Simulation summary

Within DFT-PBEsol, cubic WO₃ (biaxially strained by +1% in the (001) plane) (remark: without LO-TO splitting) is found to have a maximum zone-center phonon frequency (no LO-TO splitting) of 579 1/cm.